DFT results

r2SCAN run on Bi2Te2O7 (C2/m) (remark: has imaginary modes) finished: ion-clamped dielectric constant = 4.72, refractive index n = 2.17, n_max − n_min = 0.374, sub-bandgap reflectance = 0.136, electronic polarizability volume = 24.5 Å³ per formula unit, wavenumber of the highest-lying longitudinal polar phonon = 746 cm⁻¹
r2SCAN run on AuGaO2 (R-3m, no. 166) finished: atomic volume = 12 Å³/atom
r2SCAN+rVV10 run on Ga2ZrF6 (C2/m, no. 12) (remark: has imaginary modes) finished: maximum imaginary frequency in the phonon spectrum (given as negative) = -41 cm⁻¹, phonon cutoff frequency = 616 cm⁻¹, highest LO phonon frequency at Γ = 616 cm⁻¹
HSE06 + spin-orbit coupling run on ZrSnS3 (Pnma, no. 62) finished: undoped Seebeck coefficient α at 900 K (scattering rate ∝ DOS) = 166 uV/K